Simulation summary

According to HSE06, FeO (space group P4_2/mmc, no. 131) has a magnetic moment per atom of 0.00 μB/atom.

According to HSEsol, CsBaBr3 (space group P2_1/m, no. 11) has a magnetic moment per atom of 0.00 μB/atom.

According to r2SCAN, CaRhSi (space group P213) has a magnetic moment per atom of 0.00 μB/atom.

At the r2SCAN level, CaPtHg2 (space group Cmcm, no. 63) shows a magnetic moment per atom of 0.00 μB/atom.

At the r2SCAN level, K2HgTe2 (space group Ibam, no. 72) shows a magnetic moment per atom of 0.00 μB/atom.

According to PBE, MgF2 (space group Fd-3m, no. 227) has a magnetic moment per atom of 0.00 μB/atom.

According to r2SCAN, NaTlS2 (space group Fdd2, no. 43) has a magnetic moment per atom of 0.00 μB/atom.

According to r2SCAN+U, Cu2Ni3O8 (space group C2/m, no. 12) has a magnetic moment per atom of 0.00 μB/atom.

According to r2SCAN+D4, Hf(OH)N (space group Pnma) has a magnetic moment per atom of 0.00 μB/atom.

According to r2SCAN+rVV10, Y2CF2 (space group P-3m1, no. 164) has a magnetic moment per atom of 0.00 μB/atom.

At the r2SCAN+U+rVV10 level, MnTiI5 (space group C2/m, no. 12) (remark: the magnetic order is undecided) shows a magnetic moment per atom of 0.86 μB/atom.

At the HSEsol level, BaPb2F6 (space group I4/mmm, no. 139) shows a magnetic moment per atom of 0.00 μB/atom.